First-principles data

A Ta substitutional on Hf (site 2 of 3) in ZrHf5 (P-6m2) (1 in 20) was studied in PET-MAD-S 1.6 (machine-learned potential), where its energy of substitution equals 0.51 eV.
PbSi2C2Sn (Cm) was studied in PBE (remark: doubtful: it includes the strain energy of another functional's geometry), where its formation energy per atom equals 0.41 eV/atom.
Within PBEsol, the (11-20) surface of WMoN2 (P3m1) (5.8 Å film) is found to have a CBM depth below vacuum of 4.15 eV.
A neutral Si vacancy (site 6 of 8) in Ge3Si4 (Cm) (42-atom cell) was studied in LDA, where its mean outward relaxation of the nearest neighbours around the defect equals -0.528 Å and its maximum host-atom displacement Δr_max equals 1.858 Å.
Within r2SCAN, a Fe substitutional on Ni in NiNbSi (F-43m) (1 in 8) is found to have an energy of substitution of -0.70 eV.
A Sb substitutional on Sn in CoSnO2 (R-3m) (1 in 7) was studied in r2SCAN, where its D(E) averaged from about 0.4 eV below to about 0.4 eV above E_F equals 0.226 states/eV per atom.
Within PBEsol, the (0001) surface of α-quartz GeO2 (P3221) (5.7 Å film) is found to have a CBM depth below vacuum of 6.23 eV.
Within r2SCAN, a neutral vacancy (site 3 of 3) in open-framework silicon (Si24) (36-atom cell, from the pure elements) (remark: doubtful: it includes the strain energy of another functional's geometry) is found to have a formation energy of 3.83 eV.
Within vdW-DF-cx, the (0 1 0) surface of Sn8AuPd (C222) (11.5 Å film) is found to have a D(E) averaged from about 0.2 eV below to about 0.2 eV above E_F of 0.433 states/eV per atom.
A neutral Hf-on-Al antisite (site 2 of 4) in ZrHfAl4C5 (R3m) (33-atom cell, from the pure elements) was studied in r2SCAN (remark: doubtful: it includes the strain energy of another functional's geometry), where its formation energy equals -0.52 eV.
An As substitutional on S (site 5 of 8) in Mo2WNbS8 (P1) (1 in 24) was studied in r2SCAN+D3(BJ), where its energy of substitution equals 2.07 eV.
Within PBE+D3, a neutral vacancy on the O sublattice (next to 3 Al and 1 Cu) in Al2CuAuO4 (P-6m2) (32-atom cell, from the pure elements) (remark: doubtful: it includes the strain energy of another functional's geometry) is found to have a formation energy of 5.43 eV.
The (1 0 0) surface of AuNa2 (I4/mcm) (11.1 Å film) was studied in LDA, where its work function Φ equals 2.60 eV.
An isolated sheet of 3R-molybdenum diselenide (4 layers) was studied in LDA, where its harmonic mean of the directional hole effective masses equals 0.940 m_0.
The (110) surface of Li3Cd (Fm-3m) (4.7 Å film) was studied in PBEsol, where its γ_surf equals 0.62 J/m^2.
A N substitutional on O (next to 3 Hf) in hafnium titanate (HfTiO4) (Pmma) (6.25% N) was studied in PBE, where its a-axis length equals 3.966 Å, its b equals 3.904 Å, its lattice parameter c equals 10.18 Å, its average distance from the dopant site to its 3 nearest neighbors equals 2.145 Å and its relative change in mean atomic volume equals 0.978 %.
Within r2SCAN, a neutral vacancy on the Se sublattice (next to 3 W) in VWSe4 (P-6m2) (24-atom cell) is found to have a D(E) averaged from about 0.4 eV below to about 0.4 eV above E_F of 0.245 states/eV per atom, a degree of spin polarisation around E_F of -25.85 %, a net spin magnetisation per cell of 3.973 μB and a largest on-site spin moment of 1.098 μB.
Within LDA, a neutral Se-on-S antisite (site 1 of 3) in Hg8S3Se3Te2 (P3m1) (48-atom cell, from the pure elements) is found to have a formation energy of 0.06 eV.
Hf2SeTe3 (P3m1) was studied in PBE, where its D(E) averaged from about 0.4 eV below to about 0.4 eV above E_F equals 0.341 states/eV per atom.
Within r2SCAN+D3(BJ), an isolated sheet of ZnSnSe2 (R3m) (2 layers) is found to have an electron band mass of 0.44 m_0.
The (010) surface of GaAlN2 (Pmc21) (10.9 Å film) was studied in PBE+D3(BJ), where its CBM depth below vacuum equals 3.50 eV.
In the lab, AlAu2 (γ) shows a formation enthalpy of -104.7 kJ/mol. Within MACE-MPA-0 (machine-learned potential), MoSi2-type AlAu2 is found to have a formation energy per atom of -0.31 eV/atom.
Within r2SCAN, Cs8N2BrCl (F-43m) (remark: doubtful: the cell and its end members may not have kept one structure) is found to have an E_mix (ref. Cs4NBr and Cs4NCl, both P-43m) of 1.731 meV/atom.
Experimentally, Sb2S3 (Pnma) has a smallest direct gap of 1.72 eV (single crystal, direct, optical absorption). Sb2S3 (Pnma) was studied in PBE+D3(BJ), where its calculated direct gap E_g,dir equals 1.220 eV.